| compound | space group | system | functional | remark | result |
|---|---|---|---|---|---|
| orthorhombic Al3Ni5 | Cmmm | 0.2 at.% Al excess, a < b | r²SCAN + transition-state theory with r²SCAN vibrations | this method missed its lab check on diffusion in compounds; a lower path may exist | Arrhenius activation energy at 300 °C of the net-transport (not tracer) diffusivity of whole formula units (along b) 3.21 eV; log10 of the net-transport (not tracer) diffusivity of whole formula units in cm²/s at 100 °C (along b) -45.9; log10 of the net-transport (not tracer) diffusivity of whole formula units in cm²/s at 300 °C (along b) -30.8; log10 of the net-transport (not tracer) diffusivity of whole formula units in cm²/s at 400 °C (along b) -26.6; prefactor of the net-transport (not tracer) diffusivity of whole formula units (along b) 0.003 cm²/s; activation volume of the net-transport (not tracer) diffusivity of whole formula units (along b) 0.91 atomic volumes |
| cubic AlNi | Pm-3m | off-stoichiometric, +0.2 at.% Ni | r²SCAN + transition-state theory with r²SCAN vibrations | this method missed its lab check on diffusion in compounds; a lower path may exist | Arrhenius activation energy at 300 °C of the net-transport (not tracer) diffusivity of whole formula units 3.06 eV; log10 of the net-transport (not tracer) diffusivity of whole formula units in cm²/s at 100 °C -44.6; log10 of the net-transport (not tracer) diffusivity of whole formula units in cm²/s at 300 °C -30.5; log10 of the net-transport (not tracer) diffusivity of whole formula units in cm²/s at 400 °C -26.4; prefactor of the net-transport (not tracer) diffusivity of whole formula units 0.0003 cm²/s; activation volume of the net-transport (not tracer) diffusivity of whole formula units 1.13 atomic volumes |
| orthorhombic ZrSi | Cmcm | off-stoichiometric, +0.2 at.% Zr | r²SCAN + transition-state theory with r²SCAN vibrations | this method missed its lab check on diffusion in compounds; a lower path may exist | Arrhenius activation energy at 300 °C of the net-transport (not tracer) diffusivity of whole formula units (along a) 4.24 eV; log10 of the net-transport (not tracer) diffusivity of whole formula units in cm²/s at 100 °C (along a) -59.2; log10 of the net-transport (not tracer) diffusivity of whole formula units in cm²/s at 300 °C (along a) -39.2; log10 of the net-transport (not tracer) diffusivity of whole formula units in cm²/s at 400 °C (along a) -33.6; prefactor of the net-transport (not tracer) diffusivity of whole formula units (along a) 0.01 cm²/s; activation volume of the net-transport (not tracer) diffusivity of whole formula units (along a) 1.10 atomic volumes |
| orthorhombic CaSi | Cmcm | stoichiometric composition | PBEsol + transition-state theory with r²SCAN vibrations | the same calculation in r2SCAN missed its lab check on diffusion in compounds; a lower path may exist | Arrhenius activation energy at 300 °C of the net-transport (not tracer) diffusivity of whole formula units (along a) 2.81 eV; log10 of the net-transport (not tracer) diffusivity of whole formula units in cm²/s at 100 °C (along a) -38.5; log10 of the net-transport (not tracer) diffusivity of whole formula units in cm²/s at 300 °C (along a) -25.3; log10 of the net-transport (not tracer) diffusivity of whole formula units in cm²/s at 400 °C (along a) -21.6 |
| orthorhombic AlCu3 | Pmmn | 0.2 at.% Cu excess, a < b | r²SCAN + transition-state theory with r²SCAN vibrations | this method missed its lab check on diffusion in compounds; leaves out a mechanism that could be faster; a lower path may exist | Arrhenius activation energy at 300 °C of the net-transport (not tracer) diffusivity of whole formula units (along b) 2.45 eV; log10 of the net-transport (not tracer) diffusivity of whole formula units in cm²/s at 100 °C (along b) -31.0; log10 of the net-transport (not tracer) diffusivity of whole formula units in cm²/s at 300 °C (along b) -20.7; log10 of the net-transport (not tracer) diffusivity of whole formula units in cm²/s at 400 °C (along b) -17.5; prefactor of the net-transport (not tracer) diffusivity of whole formula units (along b) 7 cm²/s; activation volume of the net-transport (not tracer) diffusivity of whole formula units (along b) 0.94 atomic volumes |
| tetragonal Al2Cu | I4/mcm | off-stoichiometric, +0.2 at.% Al | r²SCAN + transition-state theory with r²SCAN vibrations | this method missed its lab check on diffusion in compounds; a lower path may exist | Arrhenius activation energy at 300 °C of the net-transport (not tracer) diffusivity of whole formula units (in the basal plane) 1.98 eV; log10 of the net-transport (not tracer) diffusivity of whole formula units in cm²/s at 100 °C (in the basal plane) -27.5; log10 of the net-transport (not tracer) diffusivity of whole formula units in cm²/s at 300 °C (in the basal plane) -18.1; log10 of the net-transport (not tracer) diffusivity of whole formula units in cm²/s at 400 °C (in the basal plane) -15.5; prefactor of the net-transport (not tracer) diffusivity of whole formula units (in the basal plane) 0.2 cm²/s; activation volume of the net-transport (not tracer) diffusivity of whole formula units (in the basal plane) 1.00 atomic volumes |
| CuAl | C2/m | 0.2 at.% excess Al, cell with β = 125° | RPBE + transition-state theory with r²SCAN vibrations | the same calculation in r2SCAN missed its lab check on diffusion in compounds; leaves out a mechanism that could be faster; a lower path may exist | Arrhenius activation energy at 300 °C of the net-transport (not tracer) diffusivity of whole formula units (along a) 1.56 eV; log10 of the net-transport (not tracer) diffusivity of whole formula units in cm²/s at 100 °C (along a) -20.9; log10 of the net-transport (not tracer) diffusivity of whole formula units in cm²/s at 300 °C (along a) -14.9; log10 of the net-transport (not tracer) diffusivity of whole formula units in cm²/s at 400 °C (along a) -12.8 |
| Hf2Si | I4/mcm | stoichiometric crystal | PBEsol + transition-state theory with r²SCAN vibrations | the same calculation in r2SCAN missed its lab check on diffusion in compounds; a lower path may exist | Arrhenius activation energy at 300 °C of the net-transport (not tracer) diffusivity of whole formula units (in the basal plane) 6.12 eV; log10 of the net-transport (not tracer) diffusivity of whole formula units in cm²/s at 100 °C (in the basal plane) -81.7; log10 of the net-transport (not tracer) diffusivity of whole formula units in cm²/s at 300 °C (in the basal plane) -52.8; log10 of the net-transport (not tracer) diffusivity of whole formula units in cm²/s at 400 °C (in the basal plane) -44.8 |
| monoclinic Mo3Al8 | C2/m | 0.2 at.% excess Al, monoclinic angle β = 101° | r²SCAN + transition-state theory with r²SCAN vibrations | this method missed its lab check on diffusion in compounds; a lower path may exist; uses lower magnetic states in which it wasn't relaxed | Arrhenius activation energy at 300 °C of the net-transport (not tracer) diffusivity of whole formula units (along c) 4.85 eV; log10 of the net-transport (not tracer) diffusivity of whole formula units in cm²/s at 100 °C (along c) -65.5; log10 of the net-transport (not tracer) diffusivity of whole formula units in cm²/s at 300 °C (along c) -42.6; log10 of the net-transport (not tracer) diffusivity of whole formula units in cm²/s at 400 °C (along c) -36.3; prefactor of the net-transport (not tracer) diffusivity of whole formula units (along c) 1 cm²/s; activation volume of the net-transport (not tracer) diffusivity of whole formula units (along c) 0.97 atomic volumes |
| RhSi | Pnma | 0.2 at.% excess Si | r²SCAN + transition-state theory with r²SCAN vibrations | this method missed its lab check on diffusion in compounds; a lower path may exist | Arrhenius activation energy at 300 °C of the net-transport (not tracer) diffusivity of whole formula units (along c) 2.92 eV; log10 of the net-transport (not tracer) diffusivity of whole formula units in cm²/s at 100 °C (along c) -44.3; log10 of the net-transport (not tracer) diffusivity of whole formula units in cm²/s at 300 °C (along c) -30.5; log10 of the net-transport (not tracer) diffusivity of whole formula units in cm²/s at 400 °C (along c) -26.7; prefactor of the net-transport (not tracer) diffusivity of whole formula units (along c) 2e-05 cm²/s; activation volume of the net-transport (not tracer) diffusivity of whole formula units (along c) 1.20 atomic volumes |
| orthorhombic LuSi | Cmcm | stoichiometric composition | RPBE + transition-state theory with r²SCAN vibrations | the same calculation in r2SCAN missed its lab check on diffusion in compounds; a lower path may exist | Arrhenius activation energy at 300 °C of the net-transport (not tracer) diffusivity of whole formula units (along c) 3.96 eV; log10 of the net-transport (not tracer) diffusivity of whole formula units in cm²/s at 100 °C (along c) -53.8; log10 of the net-transport (not tracer) diffusivity of whole formula units in cm²/s at 300 °C (along c) -35.1; log10 of the net-transport (not tracer) diffusivity of whole formula units in cm²/s at 400 °C (along c) -29.9 |
| trigonal Al3Cu2 | P-3m1 | off-stoichiometric, +0.2 at.% Al | PBEsol + transition-state theory with r²SCAN vibrations | the same calculation in r2SCAN missed its lab check on diffusion in compounds; a lower path may exist | Arrhenius activation energy at 300 °C of the net-transport (not tracer) diffusivity of whole formula units (in the basal plane) 1.28 eV; log10 of the net-transport (not tracer) diffusivity of whole formula units in cm²/s at 100 °C (in the basal plane) -18.3; log10 of the net-transport (not tracer) diffusivity of whole formula units in cm²/s at 300 °C (in the basal plane) -12.5; log10 of the net-transport (not tracer) diffusivity of whole formula units in cm²/s at 400 °C (in the basal plane) -10.8 |